formula	system	functional	remark	energy change on desorption of the etch product [eV]
surface-fluorinated monoclinic ZrO2(-111) (F coverage: 18.0 atoms/nm²)	reaction Zr(tfac)3* + F* → Zr vacancy + ZrF(tfac)3(g) (tfac = trifluoroacetylacetonate) at a top Zr atom (originally bonded to 6 F; already out on the surface, 6.4 Å from its lattice site), restructured surface, 1.33 nm² supercell	HSE06-D3(BJ)//r²SCAN+rVV10	not checked against measurements; crowded by its periodic images; includes a rearrangement of the surface; the surface has many rebuilt forms, and lower ones may exist; the surface is metastable, as it has a lower form	3.56